DFT results

According to r²SCAN+rVV10, B4SeS3 (space group R-3m) has a volume of 14.4 Å³ per atom.
According to r²SCAN, hexagonal PaRhP (space group P-6m2) has an energy of formation of -1.30 eV per atom.
At the r²SCAN level, tetragonal MgB₂O₄ (space group I-4) shows a density of 3.16 g/cm³, an energy above competing phases of 50 meV/atom and a cohesive energy of 6.35 eV/atom.
According to DD-RSH-CAM with spin-orbit coupling, tetragonal BiAsO₄ (space group I4₁/amd) has a computed band gap of 5.00 eV.
At the r²SCAN level, trigonal Lu₂ScIr₃ (space group P-3m1) shows a net moment of 0.00 μB per atom.
At the HSE06 level, hexagonal ordered Na₀.₅Li₀.₅O (space group P6₃/mmc) shows a computed least direct gap of 3.74 eV.
According to r²SCAN+rVV10, rhombohedral CaHgO₂ (space group R-3m) has a hole mass in the heaviest direction of 2.33 mₑ, a holes' distance to the next band at their edge of 0.00 eV, an electrons' least distance to the next band, among the states near their edge of 2.27 eV, a holes' least distance to the next band, among the states near their edge of 0.00 eV, a distance from the electrons' edge to the other spin's of 0.00 eV and a distance from the holes' edge to the other spin's of 0.00 eV.
At the r²SCAN level, tetragonal NaReSiO₆ (space group I-4) shows a net moment of 0.00 μB per atom.